Simulation summary

Within SevenNet-l3i5 (machine-learned potential), Sr2SbCl (P4/mmm) is found to have a bulk modulus of 26 GPa.

ScAlN2 (R-3m) was studied in PET-OMat-S (machine-learned potential), where its bulk modulus equals 216 GPa.

arsenic pentaselenide (As$_{2}$Se$_{5}$) (Fdd2) was studied in rev-vdW-DF2 (remark: doubtful: it relaxed to a cell whose proportions differ from the given one's by over 8%), where its bulk modulus equals 8 GPa.

Within PET-OMat-S (machine-learned potential), AgAuNi$_{2}$In$_{8}$ (P422) is found to have a bulk modulus of 66 GPa.

When GaAs (F-43m) is measured, the bulk modulus is 75.5 GPa (300 K, adiabatic). rock-salt gallium(III) arsenide was studied in r²SCAN, where its bulk modulus equals 81 GPa.

Nb3C2 (Pnma) was studied in MACE-MPA-0 (machine-learned potential), where its bulk modulus equals 249 GPa.

technetium trioxide (TcO$_{3}$) (Pm-3m) was studied in GGA-PBE, where its bulk modulus equals 214 GPa.

Measurements on BaSnO3 (Pm-3m) find a bulk modulus of 145.87 GPa (ceramic, 298 K, 95% dense, derived from measured E and G). Within GGA-PBEsol, cubic perovskite barium tin oxide is found to have a bulk modulus of 150 GPa.